Calculated properties

When cubic Ni2Nb (space group Fd-3m) is calculated with LDA, the near-Fermi-level density of states (DOS, window half-width ≈ 0.2 eV) is 1.671 states/eV per atom.

When rhombohedral TiVCN (space group R3m) is calculated with LDA, the near-Fermi-level density of states (DOS, window half-width ≈ 0.2 eV) is 0.395 states/eV per atom and the average electron speed at the Fermi level is 4.525 10⁵ m/s.

When CaPtGeSi2 (space group I4mm) (on the lattice of CaNiGeSi2) is calculated with SCAN, the near-Fermi-level density of states (DOS, window half-width ≈ 0.2 eV) is 0.233 states/eV per atom.

When rhombohedral GeSi6C (space group R3m) (under 10 GPa pressure) is calculated with GGA-PBEsol, the near-Fermi-level density of states (DOS, window half-width ≈ 0.2 eV) is 0.092 states/eV per atom.

We ran rSCAN on V3Si (space group Pm-3m) and found that its near-Fermi-level density of states (DOS, window half-width ≈ 0.2 eV) is 1.247 states/eV per atom and its average electron speed at the Fermi level is 1.907 10⁵ m/s.

When tetragonal TiHf2C3 (space group I4/mmm) is calculated with vdW-DF2, the near-Fermi-level density of states (DOS, window half-width ≈ 0.2 eV) is 0.142 states/eV per atom.

When orthorhombic Ag3CaSi2 (space group Cmmm) (lattice fixed to that of CaAg3Ga2) is calculated with vdW-DF2, the near-Fermi-level density of states (DOS, window half-width ≈ 0.2 eV) is 0.484 states/eV per atom.

When orthorhombic GaCr (space group Cmcm) is calculated with PBEsol+SOC, the near-Fermi-level density of states (DOS, window half-width ≈ 0.2 eV) is 0.950 states/eV per atom, the maximum local spin moment is 0.804 μB and the largest magnitude of the atomic orbital moment μL is 0.002 μB.

When hexagonal Zn4YMg (space group P6/mmm) is calculated with WC, the near-Fermi-level density of states (DOS, window half-width ≈ 0.2 eV) is 0.513 states/eV per atom.

We ran r2SCAN+SOC on L10 PdNi (space group P4/mmm) and found that its near-Fermi-level density of states (DOS, window half-width ≈ 0.2 eV) is 1.300 states/eV per atom, its maximum local spin moment is 0.925 μB and its largest magnitude of the atomic orbital moment μL is 0.079 μB.

We ran HSE on tetragonal AlZrN2 (space group I4_1/amd) and found that its near-Fermi-level density of states (DOS, window half-width ≈ 0.2 eV) is 0.190 states/eV per atom.

We ran r²SCAN on monoclinic Ca2O5I (space group C2) and found that its near-Fermi-level density of states (DOS, window half-width ≈ 0.2 eV) is 0.364 states/eV per atom.